First-principles data

SCAN+rVV10 predicts that the point defect As(Ni) in hexagonal perovskite BaNiO3 (site fraction 1/6) has a net spin magnetization integrated over the cell of 1 μB and a largest local spin magnetic moment μ_spin of 0.547 μB.
DFT-r2SCAN predicts that the point defect Li(i)^× in rhombohedral Ga5Al2P7 in R3m (periodic cell with 42 atoms) (remark: doubtful) has a net spin magnetization integrated over the cell of 0.001 μB and a largest local spin magnetic moment μ_spin of 0.000 μB.
DFT-r2SCAN gives Cd substituting for Mn in MnZn2WO6 in R3 (1 in 4) (remark: not the ground state) a net spin magnetization integrated over the cell of 15 μB and a largest local spin magnetic moment μ_spin of 4.262 μB.
DFT-HSE06 predicts that the point defect V(In)^× (site 7 of 7) in monoclinic In7P2Sb5 in Cm (periodic cell with 42 atoms) (remark: doubtful) has a net spin magnetization integrated over the cell of 0.500 μB and a largest local spin magnetic moment μ_spin of 0.337 μB.
DFT-r2SCAN predicts that the point defect Bi(Ti) in ilmenite MgTiO3 (site fraction 1/8) has a net spin magnetization integrated over the cell of 1 μB and a largest local spin magnetic moment μ_spin of 0.170 μB.
SCAN+rVV10 gives Fe substituting for Cu (site 2 of 2) in Cu3PSe4 in Pmn21 (1 in 12) a net spin magnetization integrated over the cell of 2.999 μB and a largest local spin magnetic moment μ_spin of 2.950 μB.
mBEEF gives Cl substituting for O (3-fold site) in Y2ScAlO6 in C2/m (1 in 36) a net spin magnetization integrated over the cell of 1 μB and a largest local spin magnetic moment μ_spin of 0.215 μB.
DFT-HSE06 gives S substituting for P in CuAl3P2Se2 in P-4m2 (1 in 8) (remark: doubtful: a missing or small moment may come from starting with too little spin, or none) a net spin magnetization integrated over the cell of 0.000 μB and a largest local spin magnetic moment μ_spin of 0.000 μB.
DFT (LDA) gives a vanadium atom occupying a Ge lattice site in tetragonal ZrGeO4 in I41/a (site fraction 1/8) a net spin magnetization integrated over the cell of 1 μB and a largest local spin magnetic moment μ_spin of 0.987 μB.
DFT-PBEsol gives the point defect Na(Al)^× in rhombohedral NaAlPb2O6 in R3 (periodic cell with 40 atoms) a net spin magnetization integrated over the cell of 2 μB and a largest local spin magnetic moment μ_spin of 0.335 μB.
DFT-r2SCAN predicts that the point defect V(Cl)^× in monoclinic Rb2ThCl2I4 in C2/m (periodic cell with 36 atoms) has a net spin magnetization integrated over the cell of 1 μB and a largest local spin magnetic moment μ_spin of 0.415 μB.
vdW-DF2 predicts that the point defect Re(Ta) (site 2 of 2) in orthorhombic Ta3N5 (site fraction 1/18) has a net spin magnetization integrated over the cell of 1.994 μB and a largest local spin magnetic moment μ_spin of 1.173 μB.